DFT results

compound & space group & system & theory & remark & result \\
\hline
CSi11 & P3m1 & - & PBEsol & - & mean density of states in a window of roughly ±0.4 eV centred on E$_F$ 0.090 states/eV per atom \\
WCaBa$_2$O$_6$ & I4/m & +1.2% equibiaxial strain in (110) & PBE & - & strain energy 3.257 meV atom⁻¹; ⟨σ$_∥$⟩ (tension positive) 2.794 GPa \\
ordered Mg$_{0.5}$Zn$_{0.5}$O & P$\bar{4}$m2 & +1% equibiaxial strain in (001) & PBE & - & cell parameter a 3.316 Å; c 4.479 Å; crystal density 4.103 g/cc; mean nearest-neighbour (NN) spacing 1.996 Å; minimum first-shell distance around O 1.991 Å; maximum first-shell O–neighbour separation r$_{max}$ 2.010 Å \\
FeLi$_3$N$_2$ & Ibam & [001], [100] shear strain component = +1.8% & rSCAN & - & mean density of states in a window of roughly ±0.4 eV centred on E$_F$ 0.390 states/eV per atom; spin polarisation in the vicinity of the Fermi level 45.00 %; highest spin moment of any atom 1.966 μB \\
Ge$_2$As$_2$Te$_5$ & P$\bar{3}$m1 & -1.6% equibiaxial strain in (0001) & rSCAN & doubtful: the gap is so narrow that the bands may be inverted & average electron effective mass 0.15 mₑ \\
PbI2 & - & sheet & PBEsol & - & E$_{vac}$ − E$_{VBM}$ 6.33 eV \\
TiZr$_6$Te$_2$ & P$\bar{6}$2m & - & rSCAN & - & mean density of states in a window of roughly ±0.2 eV centred on E$_F$ 0.775 states/eV per atom \\
ordered Cd$_{0.2}$Mg$_{0.8}$S & R3m & - & BLYP & - & hole effective mass m$_h$* harmonically averaged over directions 0.669 mₑ \\
SrAu5 & P6/mmm & +1.5% uniaxial strain along [0001], other dimensions held & PET-OMat-S (machine-learned potential) & - & lowest ω$_{opt}$(Γ) (< 0 if imaginary) 39.93 cm⁻¹ \\
K6TaNbS16 & C2 & - & MACE-MPA-0 (machine-learned potential) & - & formation energy per atom -0.81 eV atom⁻¹ \\
Na$_6$CTe & P$\bar{6}$m2 & - & PET-OMat-S (machine-learned potential) & without LO-TO splitting & highest-frequency Γ mode without LO–TO splitting 330 cm⁻¹ \\
RuZrBa$_2$O$_6$ & P4/mmm & - & PBE & doubtful & highest spin moment of any atom 1.457 μB \\
Ni$_6$WTa & P$\bar{6}$m2 & -1.6% equibiaxial strain in (0001) & PBEsol & - & average volume per atom 11.5 Å³ per atom \\
TiZr$_3$Hf$_2$N$_6$ & P3m1 & - & PET-OMAD-S (machine-learned potential) & - & bulk modulus B$_0$ 249 GPa \\
CaNa & P4/mmm & - & PBE & - & mean density of states in a window of roughly ±0.2 eV centred on E$_F$ 0.750 states/eV per atom \\
NbO$_2$ & I4$_1$/a & -1.5% equibiaxial strain in (001) & PBEsol & - & out-of-plane strain ε$_⊥$ for the (001) orientation 1.290 % \\